## orthorhombic HfZr2Mn2Ge6 [Pmmn]
DFT-PBE results
formation energy: -0.4 eV per atom

## rhombohedral silver chromium disulfide (AgCrS2) [R3m], spin-unpolarized
DFT-PBEsol results
calculated band gap: 0.0 eV

## monoclinic AuAlCl2Br2 [Cm]
PET-OMAD-S+D3(BJ) (machine-learned potential) results
lowest optical phonon at the zone centre (negative if imaginary): -50.10 cm⁻¹

## monoclinic CoPt2NiSi4 [Pm], -3% [001] uniaxial strain, lateral dimensions fixed
DFT-PBEsol results
density of states within about 0.2 eV of the Fermi level: 0.250 states/eV per atom
energy relative to the unstrained cell: 12.51 meV/atom
uniaxial stress, positive in tension: -10.35 GPa

## orthorhombic K2CuAs [Cmcm], biaxially strained by -2.25% in the (001) plane, cell otherwise fixed
DFT-PBE results
remark: without LO-TO splitting
highest zone-center phonon: 274 cm⁻¹

## tetragonal ordered In0.75Ga0.25Te [I-42m]
MACE-MPA-0 (machine-learned potential) results
lowest optical phonon at the zone centre (negative if imaginary): -25.50 cm⁻¹

## breithauptite (NiSb) [P63/mmc], +2% uniaxial strain along [0001]
MACE-MPA-0 (machine-learned potential) results
remark: without LO-TO splitting
highest zone-center phonon: 225 cm⁻¹

## GaB5N6 [P-62m], -0.8% biaxial strain in the (11-20) plane
DFT (LDA) results
electron effective mass: 0.94 electron masses

## B2 LuIr, (001) plane strained biaxially by +0.5%
DFT-r2SCAN results
energy relative to the unstrained cell: 0.658 meV/atom
mean in-plane stress, positive in tension: 1.476 GPa

## orthorhombic Ba3ZrTi2O9 [Amm2], (001) plane strained biaxially by +1%
r²SCAN+D3(BJ)-ATM results
remark: doubtful
hole mass (harmonic mean over directions): 1.452 m_e

## pseudobrookite-type magnesium dititanate
DFT-PBEsol results
longest distance from O to its first shell of neighbours: 2.197 Å

## monoclinic ordered Ga0.875Al0.125N [Cm]
GLLB-SC results
electron effective mass: 0.20 electron masses

## HfSeS [P-3m1], +1.5% biaxial strain in the (0001) plane
PBE+D3(BJ) results
lowest optical phonon at the zone centre (negative if imaginary): 16.75 cm⁻¹

## orthorhombic Fe4TeSeO12 [Cmmm]
DFT-PBEsol results
lattice constant a: 6.213 Å
lattice constant b: 6.217 Å
lattice constant c: 8.865 Å
density: 6.033 g/cm³
mean distance to the nearest neighbour: 1.875 Å

## rhombohedral YAlPAs [R3m]
DFT-PBEsol results
remark: doubtful: the cell is unstable against strain in DFT
elastic constant C11: 80.58 GPa
elastic constant C12: 44.85 GPa
elastic constant C13: 43.67 GPa
elastic constant C33: 120.4 GPa
elastic constant C44: -16.38 GPa

## trigonal ordered In0.75Ga0.25N [P3m1], (0001) plane strained biaxially by +1.5%
DFT-r2SCAN results
energy relative to the unstrained cell: 5.272 meV/atom
mean in-plane stress, positive in tension: 3.934 GPa